Calculated properties

compound; symmetry; system; method; calculated band gap Eg [eV]
rhombohedral YPt₂Al(112̄0) surface; R3̄m; t_film = 6.5 Å; DFT-r2SCAN; 0.0